DFT results

Compound & Method & Remark & Activation barrier relative to the adsorbed reactant [eV] \\
\hline
CH$_{2}$CH(CH)O(a) → CHCH(CH)O(a) + H(a) on the Rh(100) facet & r2SCAN+rVV10//rev-vdW-DF2 & the same calculation in rev-vdW-DF2 missed its lab check & 0.61 \\